Calculated properties

We ran HSE06 on a substitutional Rh impurity at the Si site (Rh_Si) in beta-silicon nitride (charge 0, spin 1/2, about Cs symmetry, nucleus: Rh with 4 N at 1.84 to 2.00 Å, part of the defect and with the most spin) (remark: transition-metal guests' couplings missed their lab check; the orbital term is left out, and may be large) and found that its rhodium-103 principal hyperfine constant smallest in magnitude is 7.73 MHz, its rhodium-103 principal hyperfine constant of middle magnitude is 22.7 MHz, its ¹⁰³Rh principal hyperfine coupling of largest magnitude is 65.3 MHz and its core-polarisation contribution to the isotropic ¹⁰³Rh hyperfine constant is 11.5 MHz.
We ran r2SCAN on the vacancy–H complex (V_Sr–H_i) in tetragonal STO in No. 140 (charge -1, Cs symmetry, local vibrational mode: the highest of 2, mainly a stretch of O-H) (remark: the perfect host has unstable modes in r2SCAN) and found that its change in harmonic wavenumber upon deuteration at the defect's H site is -1012.6 cm-1, its harmonic frequency ratio r = ω(H)/ω(D) for deuterium substitution of the defect's hydrogen is 1.374 and its change in harmonic vibrational frequency on ¹⁸O labelling of one ¹⁶O lying 0.97 Å from the H of the defect is -11.9 cm-1.
We ran r²SCAN-D4//ωB97X-D3(BJ) on the gas-phase dissociation CoCp(C2Me2)(CO) → Co(C2Me2)(CO) + Cp (C2Me2: 2-butyne) (remark: not checked against measurements; the double hybrid and the other functionals disagree) and found that its ΔE_diss(0 K) is 3.10 eV.
When the band of the Hf-Cl stretch of Cl bonded to Hf (mixed with the In-O stretch of O bonded to Hf and two In; the higher in wavenumber of 2 such; one mode per cell) at the reacting site after the step HfCl4 → HfCl3* + Cl* on bare In2O3(111) (bixbyite, Ia-3) (lateral cell size 1.8 nm²) is calculated with PBEsol (remark: such values missed their lab check in r2SCAN+rVV10; the product may have lower forms), the wave number (harmonic) is 376 cm-1.
When an In atom (bonded to 5 O; to 6 O without the defect; 2.82 Å from the defect) at an O vacancy (charge +2; the missing O was bonded to 3 In and 1 Ga; nearest metals Ga at 2.0 Å, In at 2.3 Å, In at 2.7 Å, In at 2.8 Å and In at 3.1 Å) in In-Ga-O in the amorphous phase (In:Ga at. ratio 3:1) is calculated with r2SCAN (remark: such values missed their lab check, which had only other elements; a learned potential made the glass), the ¹¹⁵In nuclear quadrupole coupling constant (C_Q) is -333 MHz and the EFG tensor asymmetry is 0.84.
We ran HSE06 on near-interfacial N_i defect in a SiO2/Si3N4 stack (1.1 Å past interface 2 into the amorphous SiO2, for q = +1 bound to 1 N + 1 Si, for q = -3 bound to 3 Si) (remark: one site in one model; a metastable level; this method missed its lab check) and found that its vertical defect level above the valence band edge of amorphous Si3N4, charge state 0 to -1 is 2.04 eV, its E_relax after vertical transition (0 → -1) is 1.52 eV and its 1D configuration coordinate offset ΔQ, charge states 0/-1 is 1.8 amu^½ Å.
We ran r²SCAN+rVV10 on a threefold-coordinated C atom with one dangling bond and three Si neighbours, near the interface between SiO2 and the polar (0001) and (000-1) faces of 4H-SiC (model no. 3) (0.7 Å into the 4H-SiC from interface 2, the C face, (000-1), of 4H-SiC against SiO2, total charge 0, reaction: C• + H2 → C-H + H) (remark: one path at one site in one model; the same calculation in HSE06 missed its lab check) and found that its initial-state energy relative to the isolated neutral dangling bond and gas-phase H2 is -0.03 eV, its transition-state energy relative to the isolated neutral dangling bond and gas-phase H2 is 0.27 eV, its final-state energy relative to the isolated neutral dangling bond and gas-phase H2 is 0.11 eV and its reaction energy ΔEr with non-interacting reactants and non-interacting products is 0.20 eV.
We ran HSE06 on the Ta interstitial (Ta_i) in ordered Ga0.875Al0.125As in No. 216 (chemically ordered alloy) (remark: a lower state may be missing; this method missed its lab check on levels) and found that its zero-phonon line energy E_ZPL for capture of a hole by the defect with charge +1 is 0.85 eV, its relaxation energy for hole capture in charge state +1 is 0.14 eV, its free-to-bound emission peak (radiative hole capture, initial q = +1) is 0.72 eV and its PL FWHM (300 K, hole capture, initial charge +1) is 0.21 eV.
When an O atom (bonded to 1 In and 2 Ga; 3.79 Å from the defect) at interstitial H (charge +1; as a hydroxyl; nearest metals Ga at 2.4 Å, Ga at 2.6 Å, Ga at 2.8 Å, In at 3.1 Å and Zn at 3.1 Å) in a-InGaZnO (In:Ga:Zn = 2:1:1) is calculated with LAK on r²SCAN geometries (remark: such values missed their lab check; a learned potential made the glass), the nuclear quadrupole coupling constant C_Q of ¹⁷O is 5.65 MHz.
We ran DD-r²SCAN on the Be–C complex (Be_Ga–C_O) in beta-gallium(III) oxide (ground-state structure at each charge state q) (remark: not checked against measurements) and found that its relaxation volume at charge +1, Fermi level at the top of the valence band is 3.6 Å³, its relaxation volume (charge state +1, electron reservoir at the CBM) is 10.8 Å³, its change in formation energy per unit tensile biaxial strain in the (001) plane for charge state +1 with the Fermi level at the valence band maximum is -19 meV/% and its formation energy change per unit tensile strain under [100] uniaxial stress, q = +1, EF at the valence band maximum is -4 meV/%.
We ran r2SCAN on a substitutional Sb impurity at the Si site (Sb_Si) in TiSi2 (titanium disilicide) in No. 63 (lowest-energy inequivalent site, rich limits bounded by the elemental phases or spontaneous vacancy formation, competing compounds not considered) (remark: not checked against measurements) and found that its Sb impurity formation energy in the Ti-rich limit, referenced to bulk Sb is 0.94 eV and its Sb impurity formation energy in the Si-rich limit, referenced to bulk Sb is 1.65 eV.
We ran HSE06 on near-interface C_Hf in an a-HfO2/a-SiO2 stack (z = 0.1 Å into a-SiO2 (z = 0 at interface 2), bonding neighbors: 7 O) (remark: one site in one model; this method missed its lab check) and found that its isotropic part of the C-13 hyperfine tensor on the atom with the most spin, charge state -3 is 53.6 MHz.
When the loss of one H atom from adsorbed CNH2 to the Al/Ru-terminated RuAl(110) surface, leaving CNH* and H* is calculated with r²SCAN+rVV10//rev-vdW-DF2 (remark: the same calculation in rev-vdW-DF2 missed its lab check; the slab's lower magnetic state isn't used), the activation energy (Ea) relative to the adsorbed reactant state is 1.34 eV.
We ran ωB97X-D3(BJ) on the Ti(CH3)Br3···Ga(CH3)2Br product complex formed by gas-phase ligand exchange between TiBr4 and Ga(CH3)3 (S = 0) and found that its relative entropy at 298 K and 1 bar (vs. separated reactants) is -151.7 J/(mol K), its d(Br–Ga) of the additional bond between the reactants is 2.51 Å, its Mayer bond index of the additional Br–Ga bond joining the two reactants is 0.48 and its net charge of the first reactant fragment from Hirshfeld population analysis is -0.09 e.
When Mg on Hf's site next to Sc on Hf's site in monoclinic HfO2 in P21/c (in its lowest form at each charge) is calculated with DD-r²SCAN (remark: the supercell may bias an open shell's anisotropy; not checked against measurements), the minimum principal component of the elastic dipole tensor for q = 0 (positive = expansive) is -4.6 eV, the middle principal value of the elastic dipole tensor Pij at q = 0 (positive = expands the crystal) is 0.8 eV and the P1 in the 0 charge state (elastic dipole principal values ordered P1 ≥ P2 ≥ P3, positive for dilatation of the crystal) is 6.0 eV.
We ran DD-RSH-CAM on a substitutional Se impurity at the F site (Se_F) in rutile magnesium fluoride (remark: a charge may not be stable; the carriers may be the host's own; the host's gap may be too wide; this method missed its lab check) and found that its (4+/3+) transition level above the valence band is 4.05 eV and its (4+/3+) transition level below the conduction band is 10.17 eV.
We ran RPBE ΔSCF on r²SCAN+rVV10 geometries on a Cl atom (bonded to Si, and to Ru of the surface; one of 2 alike) of intact adsorbed SiMeCl3 on clean Ru(0001) (adsorbed at an areal density of 0.99/nm²) (remark: not checked against measurements; at best metastable, as a reacted form is lower) and found that its core-level Cl 2p3/2 binding-energy shift (relative to Cl bonded to Si in gaseous SiMeCl3, after adding the adsorbate-free surface's work function) is -0.98 eV.
When zinc-blende SiC (3C, F-43m) with 6.25% In substitution on the C sublattice (3.0×10²¹ dopants/cm³) (periodically repeated neutral dopants, lattice constants fixed at the undoped r2SCAN values, no SOC) is calculated with TASK on r²SCAN geometries (remark: not checked against measurements; the valence band edge is ill-defined), the calculated mean position of the second-lowest majority-spin-channel impurity band within the gap with respect to the valence-band top is 1.55 eV, the calculated bottom of the second majority-spin impurity band from the bottom of the gap, above the valence-band edge is 1.09 eV, the calculated second-lowest majority-spin in-gap impurity band, top above E_VBM is 1.99 eV, the occupancy of the second-lowest majority-spin band of impurity states in the forbidden gap is 88 %, the In site projection of the second-lowest spin-majority in-gap defect band is 32 % and the share of the second-lowest majority-spin intragap impurity band carried by the host atoms adjacent to the In dopant is 24 %.
We ran HSE06 (relaxed in HSE06) on interstitial O in amorphous In-Ga-Zn oxide (In:Ga:Zn = 3:2:1) (remark: a learned potential made the glass; not checked against measurements, and a related check on crystals missed) and found that its standard deviation of the (0/-2) charge transition level over sites is 0.20 eV, its standard deviation across defect sites of the 0/-2 thermodynamic transition level measured from the valence band edge is 0.20 eV and its standard deviation across defect sites of the 0/-1 thermodynamic transition level measured from the valence band edge is 0.30 eV.
When the Sn–vacancy complex (Sn_C–V_C) in cubic diamond (carbon) (overall spin moment 1 μB when the defect charge is +1, 2 μB when it is 0) is calculated with r2SCAN (remark: such energies were too low in their lab check), the vertical transition energy for radiative electron capture, initial charge state +1 is 3.89 eV and the vertical photoionization energy for hole emission from charge state +1 is 0.47 eV.
We ran LAK on r²SCAN geometries on an O atom (neighbours Ga at 1.93 Å (which has 4 O), Ga at 1.97 Å (4 O), In at 2.34 Å (5 O), In at 2.36 Å (6 O); 3.12 Å from the defect) at an O vacancy holding one H (charge 0; as H on metal; the missing O was bonded to 1 In, 1 Ga and 1 Zn; nearest metals Zn at 1.7 Å, Ga at 2.0 Å, In at 2.6 Å, Ga at 3.1 Å and Ga at 3.3 Å) in a-InGaZnO (In:Ga:Zn = 1:2:1) (remark: not checked against measurements; a learned potential made the glass; it may ionize in a larger cell; this form is never the stable one in HSE06) and found that its ¹⁷O a_iso is -47.4 MHz, its smallest-magnitude principal component of the oxygen-17 hyperfine interaction is -39.5 MHz, its intermediate-magnitude ¹⁷O A-tensor principal component is -39.9 MHz and its largest-magnitude ¹⁷O A-tensor principal component is -62.7 MHz.
When the Ta(OH)2I3···H2O precursor complex on the gas-phase protolysis pathway to Ta(OH)3I2 + HI (S = 0) is calculated with ωB97X-D3(BJ), the distance between the H and I atoms that become bonded in the reaction is 2.89 Å and the Mayer bond order of the H–I bond formed in the reaction is 0.00.
We ran LAK on r²SCAN geometries on an O atom (bonded to 3 In and 1 Ga; 3.98 Å from the defect) at interstitial H (charge +1; as a hydroxyl; nearest metals In at 2.5 Å, In at 2.5 Å, In at 2.7 Å, Zn at 3.0 Å and In at 3.3 Å) in a-InGaZnO (In:Ga:Zn = 2:1:2) (remark: such values missed their lab check; a learned potential made the glass) and found that its nuclear quadrupole coupling constant C_Q of ¹⁷O is 4.11 MHz.
When tetragonal (P42/nmc) ZrO2 with Ga on 9.38% of the cation sites and V on 9.38% of the cation sites (stress-free, one quasi-random Zr26Ga3V3O64 cell) is calculated with r²SCAN+rVV10 (remark: this method missed its lab check; the polar phase is strongly distorted; the tetragonal cell is distorted, and is tetragonal only on average), the total energy relative to the ferroelectric orthorhombic phase (Pca21) is -44.7 meV per formula unit.